First-principles data

compound  system  functional  remark  avg. bond length (stretching bonds) [Å]
α-cristobalite SiO2(101) with 4.9 single silanols per nm²  band of the Si-O stretch of O bonded to Al and Si (mixed with the Al-O stretch of O bonded to Al and Si; one mode per cell) at the reacting site after the step O-SiMe3* + AlCl3 → O-AlCl2* + SiMe3Cl (earlier: SiMe3(NMe2) binds at O-H and loses NMe2 as HNMe2), 1.6 nm² cell  GGA-PBEsol  the product may have lower forms  1.603